Simulation summary

HISS gives Mg replacing Ga, plus added H, near the interface of an amorphous Al2O3 layer on amorphous InGaZnO4 (2.3 Å into the a-InGaZnO4 from interface 1) (remark: one site in one model; shallow levels aren't counted; includes a wider rearrangement of the stack) a stable charge with the Fermi level at the VBM of amorphous InGaZnO4 of 2 e and a stable charge with the Fermi level at the CBM of amorphous InGaZnO4 of 0.00 e.
DFT-r2SCAN gives oxygen vacancy with incorporated sulfur near the interface of amorphous SiO2 on amorphous InGaZnO4, model 2 (1.2 Å into the a-InGaZnO4 from interface 1) (remark: one site in one model; shallow levels aren't counted; includes a wider rearrangement of the stack; its depth differs with its charge) a stable charge with the Fermi level at the VBM of amorphous InGaZnO4 of 2 e and a stable charge with the Fermi level at the CBM of amorphous InGaZnO4 of 0.00 e.